Simulation summary

At the HSE06 on r²SCAN geometries level, an extra Pb atom in organosilicate glass (SiCOH) with two methyl groups to three Si (charge +1, mean over cells) (remark: not checked against measurements; the glass is a bond-switching model) shows a diffusion barrier for 10 Å of travel starting at the global-minimum site of 0.83 eV.
At the r²SCAN+rVV10 level, sodium adatom on a free-standing trigonal-prismatic (2H) WS2 monolayer (remark: a shallow level, mostly set by the cell's size; depends on the cell's size; such values missed their lab check) shows an ε(+/0) − E_v of 1.58 eV, an E_c − ε(+/0) of 0.39 eV and an ε(+1/0) − E_vac of -4.37 eV.
At the PBEsol (partly with r²SCAN force constants) + T-matrix and Boltzmann transport level, Pt_Sn in rutile SnO2 (neutral defects, 1 × 10²⁰ cm⁻³, directionally averaged) (remark: the same calculation in r2SCAN missed its lab check) shows a lattice thermal conductivity at room temperature with a boundary scattering length of 20 nm of 10.1 W/m-K, a lattice thermal conductivity at room temperature with a boundary scattering length of 100 nm of 18.3 W/m-K and a lattice thermal conductivity at room temperature with a boundary scattering length of 1000 nm of 27.8 W/m-K.
At the RPBE on r²SCAN+rVV10 geometries level, one K atom on free-standing pristine monolayer 1T-PtS2 (remark: not checked against measurements; assumes that the spin changes freely) shows an out-of-plane migration barrier through the layer from the landing site of 5.87 eV.
According to hybrid DFT (HSE06), Au_i in β-Si3N4 (each chemical potential set to the energy per atom of the pure element) (remark: a lower state may be missing; not checked against measurements) has a formation energy with the Fermi level at midgap of 4.51 eV, a stable charge state q at midgap E_F of 1 e, an E_form at the VBM (q = +1) of 1.63 eV, an E_form at the VBM (q = 0) of 4.93 eV and an E_form at the VBM (q = -1) of 8.37 eV.
According to LDA on r²SCAN+rVV10 geometries, the (10-10) 180° domain wall in wurtzite Al0.667Sc0.167Y0.167N (IDB* boundary (zigzag), random-alloy model with 216 sites, one configuration only) (remark: not checked against measurements) has a domain wall energy of 153 mJ/m² and a mean ΔE_DW,mig (flat wall, single step) of 353 mJ/m².
At the scalar-relativistic r²SCAN level, the isolated neutral Re–Pt diatomic system (lowest-energy electronic solution found) shows an energy spacing of the two most stable electronic configurations identified at an interatomic distance of 1.1 Å of 0.18 eV, an energy spacing of the two most stable electronic configurations identified at an interatomic distance of 1.2 Å of 0.05 eV, an energy spacing of the two most stable electronic configurations identified at an interatomic distance of 1.3 Å of 0.01 eV, an energy spacing of the two most stable electronic configurations identified at an interatomic distance of 1.4 Å of 0.26 eV, an energy spacing of the two most stable electronic configurations identified at an interatomic distance of 1.5 Å of 0.40 eV and an energy spacing of the two most stable electronic configurations identified at an interatomic distance of 1.6 Å of 0.33 eV.
At the PBEsol on HSE06 geometries level, the (Si_Hf + v_O) complex in monoclinic HfO2 [P21/c] (charge +1, spin 1/2, on the O site with 3 Hf at a mean 2.08 Å, about C1 symmetry, nucleus: Si with 4 O at 1.67 to 1.72 Å, part of the defect, 3.33 Å from the atom with the most spin) (remark: this charge is never the stable one) shows a site spin magnetisation (Voronoi-cell integration) of 0.014 electrons.
At the binary-encounter-Bethe (BEB) theory on Hartree-Fock orbitals with an ωB97M-V threshold level, gaseous LaF2 (name: lanthanum difluoride) (remark: not checked against measurements; Hartree-Fock's electronic state may differ from DFT's) shows a total electron impact ionisation cross-section at 50 eV of 6.82 Å², a total electron impact ionisation cross-section at 70 eV of 7.21 Å², a total electron impact ionisation cross-section at 100 eV of 7.12 Å², a total electron impact ionisation cross-section at 200 eV of 5.92 Å², a total electron impact ionisation cross-section at 500 eV of 3.67 Å² and a total electron impact ionisation cross-section at 1000 eV of 2.28 Å².
At the a mean-field microkinetic model on r²SCAN+rVV10//rev-vdW-DF2 (worse than guessing on published processes) level, the thermal ALD cycle MoBr4 → purge → SiH4 → purge → H2 → purge for MoSi2 on Si-terminated MoSi2(112) of the tetragonal phase (doses: 10 Pa for 2 s then 100 Pa for 10 s then 100 Pa for 10 s, with 5 s purges) (remark: this model missed its lab check; growth from the precursor alone may be false; some by-products' volatility is assumed; saturation is unsure, as dense layers rebuild the surface; no growth of MoSi2; that may be false, as this functional puts deposition too far uphill; not yet steady) shows a net growth per cycle (GPC) of Mo at 100 °C of 0.00 atoms/nm² and a net growth per cycle (GPC) of Si at 100 °C of 0.00 atoms/nm².
According to scalar-relativistic r²SCAN, the isolated neutral Br–Cd diatomic system (lowest electronic state found, classical scattering, repulsive part of the potential, Cd projectile on a stationary Br target, lab-frame energy) (remark: not checked against measurements) has a stopping cross section due to elastic nuclear collisions at 241 eV of 552 eV Å², a stopping cross section due to elastic nuclear collisions at 722 eV of 1060 eV Å², a stopping cross section due to elastic nuclear collisions at 2407 eV of 1990 eV Å² and a stopping cross section due to elastic nuclear collisions at 7221 eV of 3110 eV Å².
According to PBE0-D3(BJ)//ωB97X-D3(BJ), gaseous TiCl4(PH3) (name: tetrachloro(phosphine)titanium) (remark: not checked against measurements) has a vertical ionisation energy (VIE) of 9.87 eV, an electron affinity at the fixed neutral geometry of 2.25 eV, an adiabatic EA of 2.74 eV and an anion VDE of 3.10 eV.
According to scalar-relativistic PBE0, the isolated neutral C–Bi diatomic system (lowest state found, referenced to the free atoms) (remark: not checked against measurements) has a pair potential V(r) at r = 0.2 Å of 7898.2 eV, a pair potential V(r) at r = 0.25 Å of 4933.4 eV, a pair potential V(r) at r = 0.3 Å of 3235.8 eV, a pair potential V(r) at r = 0.35 Å of 2195.5 eV, a pair potential V(r) at r = 0.4 Å of 1545.3 eV and a pair potential V(r) at r = 0.45 Å of 1121.0 eV.
At the r²SCAN+rVV10 level, the band of the Si-N stretch of NH bonded to Hf and Si (mixed with the motion of the slab's own bonds; one mode per cell) at the reacting site after the step N-H* + HfCl4 → N-HfCl3* + HCl on NH2-functionalized (101) face of α-cristobalite SiO2 (4.9 groups/nm²) (supercell cross-section 1.6 nm²) (remark: such values missed their lab check in r2SCAN+rVV10; one of several forms of this termination; the product may have lower forms) shows a harmonic vibrational frequency of 937 1/cm.
According to PW6B95-D3(BJ)//ωB97X-D3(BJ), the gas-phase reaction Al(CH3)3 + Si(NH2)4 → Al(CH3)2(NH2) + Si(CH3)(NH2)3 (second reactant: a molecular model of an amino group; surface modeled: silicon nitride) (remark: not checked against measurements) has an enthalpy change of the reaction at 298 K of -29.7 kJ/mol.
According to r²SCAN on HSE06 geometries, the (As_Si + C_i) complex in Si-I (charge 0, spin 1/2, about Cs symmetry, nucleus: C with 2 Si at 1.85 to 1.86 Å and 1 As at 1.90 Å, part of the defect and with the most spin) (remark: sensitive to the k-mesh) has a site spin magnetisation (Voronoi-cell integration) of 0.613 electrons.
At the B2GP-PLYP-D3(BJ)//ωB97X-D3(BJ) level, the gas-phase dissociative ionization e⁻ + PH2Ph → PH2⁺ + Ph + 2 e⁻ (remark: not checked against measurements) shows a 0 K thermochemical threshold energy of 13.29 eV.
At the DFT (r2SCAN) level, oxygen vacancy in amorphous In–Ga–O (In:Ga = 1:1) (180-atom supercell, sample 2, E_F at the CBM, referenced to ½O2) (remark: a learned potential made the glass; not checked against measurements; corrected for the glass's own relaxation) shows a formation energy of the most stable site plus percolation barrier for migration, charge +2 of 3.14 eV.
According to rev-vdW-DF2, the reaction HCOOH* → HCO* + OH* on Mo(110) precovered with 1.7 PhEt per nm² (1.75 nm² cell, PhEt: ethylbenzene) (remark: the search may have missed a lower arrangement of the layer) has a length of the breaking C-O bond in the transition state of 1.76 angstrom, an imaginary frequency of the transition state (magnitude, rigid slab) of 362 1/cm, a transition-state net Bader charge of the adsorbate of -1.21 e and a ZPE correction to the forward barrier of -0.08 eV.
According to r²SCAN+rVV10//rev-vdW-DF2, the dissociation of adsorbed HCN into adsorbed CH and adsorbed N on the N-terminated (10-11) surface of ε-TaN (remark: not checked against measurements) has a reaction energy relative to isolated adsorbed species, without coadsorbate interactions of -0.41 eV.
According to HSE06 on r²SCAN geometries, the intrinsic stacking fault on (111) in ZnSe [F-43m] (3% tensile strain normal to the plane, including the work done against the constant normal stress) (remark: not checked against measurements) has a fault energy per unit area of 8.7 mJ/m².
At the B2GP-PLYP-D3(BJ)//ωB97X-D3(BJ) level, the gas-phase dissociation Ir(Me-amd)(C2H4)2 → Ir(Me-amd)(C2H4) + C2H4 (Me-amd: N,N'-dimethylacetamidinato) (remark: not checked against measurements) shows a bond cleavage energy at 0 K of 2.29 eV.
According to DFT (r2SCAN), an O atom (bonded to 2 In and 1 Zn; 3.51 Å from the defect) at interstitial H (charge -1; as a hydroxyl; nearest metals In at 2.7 Å, In at 2.8 Å, Ga at 3.2 Å, In at 3.5 Å and Zn at 3.5 Å) in amorphous InGaZnO4 cooled from the melt at 270 K/ps (remark: not checked against measurements; a learned potential made the glass; it may ionize in a larger cell; metals trap two of the electrons, and in HSE06 such forms are almost never as stable as charge +1; without the cell's charged background, about 0.2 eV higher per unit of positive charge; with the core hole its sign may differ) has an O 1s binding energy shift in the initial-state approximation, relative to the O mean in the pristine film of -0.40 eV and an O 1s binding energy shift in the initial-state approximation, relative to the same atom without the defect of -0.02 eV.
At the transition-state theory on rev-vdW-DF2//r²SCAN+rVV10 level, the reaction O-[C3H9Si]* + Ru(EtCp)2 → O-Ru(EtCp)* + [C3H9Si]EtCp (Ru(EtCp)2 = bis(ethylcyclopentadienyl)ruthenium) at a full inhibitor layer of (dimethylamino)trimethylsilane (bound by SiMe3(NMe2) + H* → SiC3H9* + C2H7N; 3.9 per nm²), less one molecule per cell, on amorphous Ta2O5 film surface with an areal OH density of 4.7/nm² (1.27 nm² supercell, gas pressure 10 Pa) (remark: not checked against measurements; a higher saddle may lie on the way; crowded by its periodic images; from a constrained structure, not a true saddle; one patch of a glass that a learned potential made; the slab has a lower form; with estimated vibrations) shows a log10 of the surface reaction rate constant relative to the adsorbed state, k in s⁻¹, T = 250 °C of -17.3.